Simulation summary

Task: estimate the ωB97M-V/SMD//B3LYP-D4 result for the aqueous oxidation of the Si-C bond of Si(OH)F2-CH2SiH3 (a cluster model of SiC or SiCO) by peracetic acid (3 further explicit waters, etchant at 1 mol/L, multistep oxidation) (remark: this method missed its lab check).
Answer: ΔG_RC relative to isolated reactants (T = 25 °C) 21.0 kJ/mol, ΔG of the first intermediate (adduct) vs. separated reactants at 25 °C 53.2 kJ/mol, Gibbs free energy of TS2 (Si–O bond formation with H transfer) relative to the separated reactants at 25 °C 77.6 kJ/mol, ΔG of the second intermediate vs. separated reactants (adduct, 25 °C) 40.9 kJ/mol and G_rel of the product complex (25 °C, reference: infinitely separated reactants) -295.6 kJ/mol